surface reaction between MoOF₄* and BH₂* giving MoOF₃* and BH₂F* on molybdenum (110) | optB88-vdW//rev-vdW-DF2 (remark: the same calculation in rev-vdW-DF2 missed its lab check) | transition-state energy relative to the separately adsorbed reactants 0.91 eV
reaction CCHCCHCHO* + O* → CCHCCHCO* + OH* on the Ru(0001) surface | RPBE//rev-vdW-DF2 | transition-state energy relative to the separately adsorbed reactants 1.64 eV
reaction CH₃C(O)O* + O* → CH₂C(O)O* + OH* on the Ir(111) surface | rev-vdW-DF2 (remark: this method missed its lab check) | transition-state energy relative to the separately adsorbed reactants 1.75 eV
reaction C₂H₅* + O* → CH₃CH* + OH* on the Rh(111) surface | r2SCAN+rVV10//rev-vdW-DF2 (remark: the same calculation in rev-vdW-DF2 missed its lab check; the slab's lower magnetic state isn't used) | transition-state energy relative to the separately adsorbed reactants 1.32 eV